DFT results

When the band of the bend of SiH bonded to three Si (4 modes per cell) at the reacting site before the step SiH2Cl2(g) → SiHCl2* + H* (at two bonded surface atoms (bare Si and bare Si)) on otherwise H-terminated Si(110) (lateral cell size 1.3 nm²) is calculated with rev-vdW-DF2 (remark: not checked against measurements), the IR intensity per cell with the field normal to the surface is 2.5 km/mol.
When the band of the C-H stretch of CH2 bonded to C and N (the higher in wavenumber of 2 such; one mode per cell) at the reacting site after the step Hf(NEtMe)4 → Hf(NEtMe)3* + NEtMe* on bare α-quartz SiO2(0001), closed by siloxane bridges (1.4 nm² cell) is calculated with r2SCAN+rVV10 (remark: not checked against measurements; the product may have lower forms), the IR intensity per cell with the field normal to the surface is 13 km/mol.
We ran rev-vdW-DF2 on the band of the N-H stretch of hydrogen-bonded NH bonded to two Si (9 modes per cell) on β-Si3N4(0001) with surface densities of 6.0 nm⁻² for OH and 6.0 nm⁻² for NH (lateral cell size 1.5 nm²) (remark: not checked against measurements) and found that its IR intensity per cell with the field normal to the surface is 86 km/mol.